Simulation summary

Crystal  Case  Theory  Remark  Result
a-SiO2 with an OH site density of 4.1 sites/nm²  reaction [C4H12NSi]* + Mo(PhEt)2 → [C4H12NSi]Mo(PhEt)* + PhEt (Mo(PhEt)2 = bis(ethylbenzene)molybdenum) at a full inhibitor layer of bis(dimethylamino)dimethylsilane (bound by SiMe2(NMe2)2 + H* → SiC4H12N* + C2H7N; 2.1 per nm²), less one molecule per cell,, surface cell area 1.45 nm²  rev-vdW-DF2//r2SCAN+rVV10  not checked against measurements; a lower path may exist; from a constrained structure, not a true saddle; one patch of a glass that a learned potential made; the reference layer relaxed to a lower form; the slab has a lower form  energy of the transition state with respect to the separated reactants 1.65 eV; activation energy E_a referenced to the adsorbed state 2.50 eV
w-AlN:Lu with Lu at 41.7% of cation sites  zero external stress, single Al28Lu20N48 SQS cell, lowest-lying free (unconstrained) switching path found, 48-f.u. cell  HSE06 on r2SCAN+rVV10 geometries  not checked against measurements  ΔE_sw (switching barrier) 44.2 meV per formula unit